Simulation summary

formula  symmetry  method  computed lowest direct band-gap energy E_dir [eV]
trigonal GaInCu2O4  P-3m1  r²SCAN  1.461